Calculated properties

| crystal | symmetry | theory | VRH shear modulus G [GPa] | E_VRH [GPa] | C11 [GPa] | C12 [GPa] | C13 [GPa] | C33 [GPa] |
|---|---|---|---|---|---|---|---|---|
| SrPbHf2O6 | P4/mmm | SevenNet-l3i5 (machine-learned potential) | 87.56 | 223.1 | 326.8 | 82.63 | 83.67 | 326.8 |